First-principles data

DFT-r2SCAN gives EuNi2Si2 in I4/mmm a net magnetic moment of 0.00 μB/atom.
DFT-r2SCAN gives a random alloy of Gd0.125Sc0.875AlO3 in Pnma a mixing energy of 14.0 meV/atom, an interaction parameter of 0.638 eV per shared site, a density of 4.71 g/cm³ and a volume above Vegard's law of 0.3 %.
r2SCAN+rVV10 with HSE06 band edges predicts that fluorine on the sulfur site in hafnium trisulfide in P21/m, monoclinic (site 2e at 0.74 0.25 0.45, in the growth that favours it most) (remark: further charges may be stable) has a formation energy with Fermi level in mid gap of 1.30 eV.
DFT-r2SCAN gives the (1 0 1) surface of HoZn3 in Pnma, orthorhombic (HoZn-terminated, with Zn beneath) a surface energy of 1.46 J/m2.
r2SCAN+rVV10 gives a disordered solid solution of (BixCr1−x)2S3 (x = 0.875) in P1, triclinic (remark: The cell didn't keep the structure that is given, since its atoms moved up to 1.4 Å from their sites, so its values are those of a distorted form) a formation energy of -0.48 eV/atom.
DFT-HSE06 predicts that the (001) surface of YCrO4 in I41/a (ending in 2 O over YCr, from the bulk band edges) has an ionization energy of 7.20 eV.
r2SCAN+rVV10 with HSE06 band edges predicts that barium on the rubidium site in RbDyS2 in R-3m, rhombohedral (in the growth that favours it most) has a formation energy with Fermi level at valence band top (charge +1) of -2.45 eV and a formation energy with Fermi level at valence band top (charge 0) of 0.68 eV.
DFT-r2SCAN gives scheelite-type yttrium orthovanadate an energy above hull of 24 meV/atom, a cohesive energy of 6.63 eV/atom and a density of 4.78 g/cm³. Experimentally, YVO4 (I41/amd) has a density of 4.22 g/cm³ (298 K).
r2SCAN+rVV10 predicts that HfZr2Se6 in P-31m has a nearest neighbours (Hf–Se) of 2.67 Å and a nearest neighbours (Zr–Se) of 2.69 Å.
r2SCAN+U predicts that the (1 0 0) surface of GdVO3 in Pnma, orthorhombic (terminated by 2 O, with Gd beneath, from the bulk band edges) has an electron affinity of 3.22 eV.
DFT-r2SCAN predicts that the neutral copper vacancy in stannite-type Cu2HgSnSe4 (Cu-rich) has a formation energy of 0.46 eV.
r2SCAN+U predicts that the (0 1 0) surface of AgFe2Mo3O12 in P-1, triclinic (O-terminated, with O and AgO beneath) has a surface energy of 0.28 J/m2.
r2SCAN+rVV10 with HSE06 band edges predicts that indium on the cadmium site in ordered Hg0.5Cd0.5Te in P3m1, trigonal has a transition level above valence band (+1/0) of 0.61 eV and a transition level below conduction band (+1/0) of 0.00 eV.
r2SCAN with HSE06 band edges gives Sc on Mg's site in MgAl2S4 in Pnma (in the growth that favours it most) (remark: further charges may be stable) a formation energy with Fermi level in mid gap of -0.48 eV.
DFT-r2SCAN predicts that the (100) surface of BaPuO3 in Pnma (ending in 2 O over BaO) has a moment within spheres of topmost atoms (Pu) of 3.34 μB.
DFT-r2SCAN predicts that the (1 0 0) surface of NaCaAsO4 in Pnma, orthorhombic (Ca-terminated, with 2 O beneath) has a filled surface states above valence top of 0.58 eV, an empty surface states below conduction bottom of 0.18 eV and a tensile surface stress averaged over directions of -0.4 N/m.